InAl5Sb6 in #21, neutral interstitial hydrogen atom (H(i)), simulation box of 24 atoms by PBE -> computed widest gap near the Fermi level 0.902 eV, computed gap between filled and empty levels 0.000 eV
AlAs, (10-10) film, ~14 Å thick, outermost As replaced by N by PBEsol -> computed band gap 0.89 eV
Sb4As3Br3 in #12, sheet, 2 ML by r2SCAN+D3(BJ)-ATM -> electron affinity 4.97 eV
SnGeSTe in Cm, (010) surface, 6.3 Å film by HSE06@PBE -> ionization potential 4.89 eV
SrGe2 in P-3m1, Ca substituting for Sr, 1 in 9 by PBEsol -> computed gap between filled and empty levels 0.000 eV
LiSbSe2 in Cm by SevenNet-0 (machine-learned potential) (remark: doubtful) -> volume 24.2 Å³/atom
TiNiSi2(100) surface in #31, d_slab = 7.6 Å by r2SCAN (remark: doubtful: it includes the strain energy of another functional's geometry) -> surface energy 1.45 J/m2
Ba2RuTaO6 in #225, germanium at the tantalum position (Ge(Ta)), 1 out of 4 by revTPSS -> density of states within about 0.4 eV of the Fermi level 0.316 states/eV per atom, spin polarisation near the Fermi level -69.08 %, net spin moment of the cell 5.053 μB, largest spin moment on one atom 0.926 μB
HfTa2Nb2C5(010) surface in #8, d_slab = 6.7 Å by PBEsol -> density of states within about 0.2 eV of the Fermi level 0.301 states/eV per atom
rutile GeO2 in P42/mnm, N substituting for O, 1 in 16 by r2SCAN -> substitution energy 4.36 eV
beta-MoTe2, neutral molybdenum vacancy (V(Mo)) (site 1 of 2), Mo-rich environment, 24 atoms per supercell by r2SCAN+D3(BJ) -> formation energy 2.45 eV
Hg6S3Se2Te in #156, neutral antisite sulfur on the selenium sublattice (S(Se)) (site 1 of 2), simulation box of 36 atoms by PBE -> mean outward shift of the defect site's first shell of neighbours -0.087 Å, largest shift of a host atom 0.095 Å